[DFT (LDA)] thiospinel Ti₂CuS₄, (001)-plane biaxial strain: +2%: energy relative to the unstrained cell = 6.299 meV/atom, mean in-plane stress, positive in tension = 2.878 GPa
[DFT (LDA)] ZnHg₂Te₃ (space group Imm2), uniaxially strained by +2% along [010]: energy relative to the unstrained cell = 1.911 meV/atom, uniaxial stress, positive in tension = 0.979 GPa
[PET-OMAD-S (machine-learned potential)] Bi2BrICl4, sheet, +0.5% biaxial strain in its plane: energy relative to the unstrained cell = 0.130 meV/atom, mean in-plane stress, positive in tension = 0.076 N/m
[PET-OMAD-S (machine-learned potential)] Si₂CGe (space group P3m1), (0001)-plane biaxial strain: +1.5%: energy relative to the unstrained cell = 2.814 meV/atom, mean in-plane stress, positive in tension = 2.009 GPa